First-principles data

PtLaP (I4₁md) by DFT (r2SCAN) → ρλ figure of merit along the worst transport axis 59.5 ×10⁻¹⁶ Ω m²
Nb₂SrO₄ (Pbcm) by DFT (r2SCAN) → me* 0.98 m_0
Pt₂PdCo (R3̄m) by DFT (r2SCAN) → N(EF) with SOC 0.84 per eV per atom
PtSrO₃ (Cmcm) by DFT (r2SCAN) → DOS effective mass md* of the conduction band 4.9 m_0, effective DOS Nc (T = 300 K) 2.7e+20 cm^-3, energy distance from the lowest conduction band to the next 0.00 eV, hole effective mass 2.4 m_0, m*_DOS,h 6.6 m_0, VB effective density of states at 300 K 4.3e+20 cm^-3